(101)-oriented alpha-cristobalite SiO₂ with 4.9 Q3 Si-OH surface sites per nm², band of the antisymmetric Si-C stretch of CH3 bonded to Si (mixed with the motion of the slab's own bonds; rock of CH3 bonded to Si; 2 modes per cell) at the reacting site before the step O-SiMe3* + MoO2Cl2 → O-MoO2Cl* + SiMe3Cl (earlier: SiMe3(NMe2) binds at O-H and loses NMe2 as HNMe2), 1.6 nm² cell by DFT (PBEsol) => mean length of the bonds involved in the stretch 1.864 Å
amorphous Al₂O₃ with a surface OH density of 7.2 nm⁻², Zn atom (in C2H5Zn; bonded to C, and to 2 O of the surface) of the adsorbed product of the step O-H* + ZnEt2 → O-ZnEt* + C2H6, coverage 0.90 per nm² by r2SCAN on r2SCAN+rVV10 geometries (remark: one small patch, and a learned potential made the glass; the surface is metastable, as it has a lower form; the product may have lower forms) => Zn Bader charge (ground state) 1.01 e, Q_Bader of Zn (final state, incl. core-hole charge) 1.58 e, extra electrons in the adsorbate's Bader volumes with the core hole relative to the ground state (overestimate of charge transfer) 0.21
non-crystalline In–Ga–Zn oxide with [In]:[Ga]:[Zn] = 2:1:3, Ga atom (bonded to 4 O; 3.67 Å from the defect) at an O vacancy holding one H (charge +1; as H on metal; the missing O was bonded to 2 In and 2 Zn; nearest metals Zn at 2.0 Å, In at 2.3 Å, In at 2.3 Å, Zn at 3.0 Å and Zn at 3.1 Å) by LAK on r2SCAN geometries (remark: such values missed their lab check; a learned potential made the glass) => ⁷¹Ga quadrupolar coupling constant C_Q -8.8 MHz
amorphous SiOCN containing 11 atomic percent hydrogen (modeled as Si₄₀O₄₀N₁₈C₁₀H₁₄), reaction Si-O + CH3OH → Si-OCH3 + H-O of one molecule with one Si-O bond, at one 1.62 Å bond picked as typical, with the attacked Si bonded to 2 O and 2 N, and the leaving O to 2 Si at an angle of 130° to the bond by r2SCAN on r2SCAN+rVV10 geometries (remark: barely checked against measurements; the glass is a bond-switching model; probably about 0.2 eV too low, to judge by coupled cluster on molecules) => TS energy (relative to the isolated molecule and bare glass) 2.85 eV, reaction barrier measured from the molecule's most stable state beside the bond 2.69 eV
Hf substituting for one Si atom at a depth of 0.7 Å in Si/Ti-terminated TiSi(210), axes b < c < a by rev-vdW-DF2 (remark: this method missed its lab check on pure metals) => substitution energy of Hf for Si relative to bulk Hf and bulk Si 2.75 eV, impurity segregation energy, E(this site) − E(same site type 5.0 Å deep) -0.64 eV
amorphous gallium zinc oxide with an atomic Ga:Zn ratio of 2:1, O atom (bonded to 2 Ga and 1 Zn; 3.52 Å from the defect) at interstitial H (charge +1; as a hydroxyl; nearest metals Ga at 2.3 Å, Ga at 2.4 Å, Ga at 2.6 Å, Zn at 2.6 Å and Zn at 3.0 Å) by r2SCAN meta-GGA (remark: such values missed their lab check; a learned potential made the glass) => NQCC C_Q for ¹⁷O 6.01 MHz, EFG asymmetry parameter η 0.31
supported Re_2 cluster on bare TaC(100), lowest heaped or upright form by r2SCAN+rVV10 => minimum Re–Re distance within the cluster 2.25 Å, minimum distance to surface C atoms 2.20 Å, qB(cluster) 0.04 e, cluster net spin magnetic moment from Hirshfeld analysis 2.0 Bohr magnetons, binding energy of the cluster to the surface, relative to the free cluster in the same frozen geometry (positive if bound) 4.65 eV
hexagonal La2O3 [P-3m1], Co on La's site, net spin 4 μB at charge 0 and 3 μB at charge -1 by HSE06 hybrid DFT => generalised configuration coordinate offset ΔQ between the 0 and -1 charge states 2.47 amu^½ Å, maximum ionic displacement between the 0 and -1 charge states 0.16 Å
pristine W(110), C atom (in C2H5N; bonded to 2 H and N, and to 2 W of the surface) of the adsorbed product of the step NMe2* → MeN=CH2* + H* (earlier: NMe2 is adsorbed alone), coverage 0.88 per nm² by r2SCAN+rVV10 (remark: the product may have lower forms) => min. C-H bond distance 1.10 Å, largest bonded C–H distance 1.16 Å, C–N bond length 1.46 Å, shortest C–W bond length to the surface 2.25 Å, d_max(C–W) to the surface 2.47 Å, Δz above the uppermost heavy atom of the adsorbate-free surface 1.7 Å
pristine Pd(111), surface Pd atom (bonded to 9 Pd, and to 2 C of the adsorbate; 0.1 Å above the adsorbate-free surface's top heavy atom; one of 2 alike) beside reacted MgCp2 (split into C5H5Mg (on Pd) and C5H5 (on Pd)), coverage 0.95 per nm² by RPBE ΔSCF on r2SCAN+rVV10 geometries (remark: its lab check passed, but had no case like this; other products may be lower) => Pd 3d5/2 binding energy (referenced to the Fermi level, calibrated to one measured line) 335.72 eV, Pd 3d5/2 chemical shift referenced to the substrate's own Pd 3d5/2 line 0.63 eV
gaseous W(NtBu)(NMe2)2, name: (tert-butylimido)bis(dimethylamido)tungsten by G0W0@ωB97X-D3(BJ)//ωB97X-D3(BJ) (remark: not checked against measurements) => electron binding energy of occupied level 19, numbered downward from the highest with degenerate levels taken together 20.1 eV, electron binding energy of occupied level 20, numbered downward from the highest with degenerate levels taken together 22.1 eV, electron binding energy of occupied level 21, numbered downward from the highest with degenerate levels taken together 22.8 eV, electron binding energy of occupied level 22, numbered downward from the highest with degenerate levels taken together 22.9 eV, electron binding energy of occupied level 23, numbered downward from the highest with degenerate levels taken together 26.4 eV, electron binding energy of occupied level 24, numbered downward from the highest with degenerate levels taken together 27.4 eV
bare cubic TaN(100), distorted, surface N atom (bonded to 4 Ta, and to Ga of the adsorbate; 0.2 Å above the adsorbate-free surface's top heavy atom) beside intact adsorbed GaEt3, coverage 0.65 per nm² by RPBE ΔSCF on r2SCAN+rVV10 geometries (remark: its lab check passed, but had no case like this; the thin slab distorts; the surface is metastable, as it has a lower form; the slab is probably too thin, so it may be 0.4 eV off) => N 1s binding energy (referenced to the Fermi level, calibrated to one measured line) 397.82 eV, N 1s chemical shift referenced to the substrate's own N 1s line -0.63 eV